Computed values

| compound | system | theory | perpendicular kinetic energy E_⊥ of Ge at 14.58 fs [eV] | perpendicular kinetic energy E_⊥ of Ge at 27.55 fs [eV] | perpendicular kinetic energy E_⊥ of Ge at 46.01 fs [eV] | perpendicular kinetic energy E_⊥ of Ge at 69.19 fs [eV] | perpendicular kinetic energy E_⊥ of Ge at 93.47 fs [eV] | perpendicular kinetic energy E_⊥ of Ge at 128.84 fs [eV] |
|---|---|---|---|---|---|---|---|---|
| bare Ge(111), with adatoms and rest atoms (2×2) | recoil ejection of Ge from the surface, kick along the outward normal to the Ge atom, which has 4 Ge-Ge bonds to the surface and is outermost, 1.66 nm² cell at 0 K, one trajectory after a recoil of 5.939 eV | r2SCAN molecular dynamics | 5.02 | 3.84 | 2.50 | 1.54 | 0.99 | 0.67 |